Simulation summary

At the LAK level, Si_Hf in the TiN(001)/m-HfO2(010)/TiN(001) stack (in monoclinic HfO2, 3.1 Å from the outermost electrode layer at interface 1, site with 7 O nearest neighbours, areal density 9.4×10¹³ cm⁻²) (remark: one site in one model; includes another atom's leaving its site; includes a wider rearrangement of the stack; not checked against measurements) shows a ΔEf at EF = EF(electrode), w.r.t. Si and hcp-Hf of 1.88 eV.